Calculated properties

| Formula | Space group | System | Method | Remark | Result | measured |
|---|---|---|---|---|---|---|
| Mn<sub>2</sub>AlPt | P4/mmm, tetragonal | - | r2SCAN+SOC | not the ground state | net spin moment 1.85 Bohr magnetons per atom | - |
| scheelite-type calcium molybdate | - | - | SCAN | - | effective mass of electrons 2.65 m_0 | - |
| Ba<sub>2</sub>FeH<sub>6</sub> | Fm-3m, cubic | - | DFT-HSE06 | - | calculated E<sub>g</sub> (direct) 3.601 eV; median optical transition energy 8.451 eV | - |
| Pt3Ag2Cu2 | C2/m | - | DFT (LDA) | - | atomic volume 14.1 Å³/atom | - |
| BaPbTe<sub>2</sub> | P4/mmm, tetragonal | - | DFT-PBEsol | - | bulk modulus 37 GPa | - |
| C<sub>8</sub>H<sub>4</sub>P<sub>2</sub> | P2<sub>1</sub>/c, monoclinic | - | r2SCAN+D4 | doubtful | effective mass of electrons 1.44 m_0 | - |
| Ti3NbMn4 | C2/m | - | DFT-r2SCAN | - | volumetric mass density 7.123 g cm⁻³; average nearest-neighbor distance 2.563 angstrom; unit-cell parameter a 8.452 angstrom; unit-cell edge length b 5.972 angstrom; cell length c 9.428 angstrom; conventional-cell β 116.6 degrees | - |
| Hf3Co2Ni3 | P-62m | - | DFT-r2SCAN | - | electronic DOS in a window of about ±0.2 eV centered on the Fermi energy 0.668 states/eV per atom | - |
| Pt2Ni3Sn4 | P3m1 | - | DFT-HSE06 | - | electronic DOS in a window of about ±0.2 eV centered on the Fermi energy 0.345 states/eV per atom | - |
| KIrO<sub>2</sub> | P-3m1, trigonal | - | DFT-PBEsol | - | C<sub>13</sub> 37.71 GPa; C<sub>33</sub> 240.1 GPa; C<sub>44</sub> 21.59 GPa; ν (Hill average) 0.314; polycrystalline longitudinal elastic wave velocity v<sub>l</sub> 4.758 km/s; v<sub>t</sub> (polycrystal) 2.479 km/s | - |
| RuAu<sub>3</sub>Al<sub>4</sub> | P4/mmm, tetragonal | keeping the RuPt<sub>3</sub>Al<sub>4</sub> lattice | DFT-PBEsol | - | electronic DOS in a window of about ±0.2 eV centered on the Fermi energy 0.367 states/eV per atom | - |
| Mo<sub>3</sub>Fe | Pm-3n, cubic | - | BEEF-vdW | - | net spin moment 0.56 Bohr magnetons per atom | - |
| CaSnO3 | R-3 | +0.75% shear strain between [0001] and [1-100] | LMBJ | - | effective mass of electrons 0.55 m_0 | - |
| Zn<sub>2</sub>HgN<sub>6</sub>F<sub>6</sub> | C2/m, monoclinic | - | DFT-r2SCAN | doubtful: it includes the strain energy of another functional's geometry | ΔH<sub>f</sub> -1.28 eV/atom | - |
| WMn<sub>2</sub>InB<sub>4</sub> | Pmmm, orthorhombic | - | BLYP | - | net spin moment 0.32 Bohr magnetons per atom | - |
| BaCeCo<sub>2</sub>O<sub>6</sub> | P4/mmm, tetragonal | P = 4 GPa | DFT-PBEsol | - | electronic DOS in a window of about ±0.2 eV centered on the Fermi energy 0.785 states/eV per atom; near-E<sub>F</sub> spin polarization -63.98 % | - |
| CdZnTe<sub>2</sub> | P-4m2, tetragonal | under uniaxial strain of +2% in the [110] direction | DFT-HSE06 | - | calculated VBM–CBM gap 1.69 eV | - |
| ThNI (thorium nitride iodide) | - | atomically thin sheet | DFT-r2SCAN | - | VBM depth below vacuum 6.21 eV | - |
| AgCu<sub>7</sub>O<sub>4</sub> | C2/m, monoclinic | - | rSCAN | doubtful: it includes the strain energy of another functional's geometry | ΔH<sub>f</sub> -0.47 eV/atom | - |
| CuIn<sub>3</sub>Bi<sub>3</sub> | Fmm2, orthorhombic | - | DFT-PBEsol | - | electronic DOS in a window of about ±0.2 eV centered on the Fermi energy 0.443 states/eV per atom | - |
| Ti<sub>8</sub>Al<sub>4</sub>CN<sub>3</sub> | P-3m1, trigonal | ε = -3% along [1-100], all other strain components zero | DFT-r2SCAN | - | electronic DOS in a window of about ±0.4 eV centered on the Fermi energy 0.411 states/eV per atom; energy difference ΔE with respect to the unstrained lattice 13.15 meV per atom; uniaxial tensile stress (negative in compression) -10.88 GPa | - |
| SnS | P21/m | on the lattice of SnSe | DFT (LDA) | - | effective mass of electrons 0.21 m_0 | unstrained SnS (Pnma): electron mass = 0.45 m_e (density-of-states, approximate) |
| Li2AgAsSeS3 | Cm | +2.4% biaxial strain in the (100) plane | DFT-HSE06 | - | atomic volume 22.4 Å³/atom | - |
| KCN (potassium cyanide) | Pmmn, orthorhombic | - | RPA@r2SCAN | doubtful: it includes the strain energy of another functional's geometry | ΔH<sub>f</sub> -0.44 eV/atom | KCN (Fm-3m): formation enthalpy = -26.9 kcal/mol (298 K) |